Calculated properties

r²SCAN+rVV10 run on Si(111), with one Cl on each top Si atom, etch step (*Si)3SiCl + Cl2(g) → (*Si)2SiCl2 + *SiCl (Cl2 breaking the Si-Si back bond), 1.15 nm² cell (remark: not checked against measurements) finished: reactant adsorption energy before reaction (negative means binding) = -0.17 eV
ωB97M-V//r²SCAN+rVV10 with a CCSD(T) cluster correction run on hydroxylated α-cristobalite SiO2(101) surface with a single-silanol density of 4.9 OH/nm², etch step (*NH)2(*O)SiF + HCl(g) → (*NH)(*O)SiClF···*NH2 (HCl adding across the Si-N back bond; NH in place of two of the site's O neighbours), lateral cell area of 1.63 nm² (remark: not checked against measurements) finished: reactant adsorption energy before reaction (negative means binding) = -0.26 eV, reaction energy ΔE_r from the isolated reactants to the product = 0.10 eV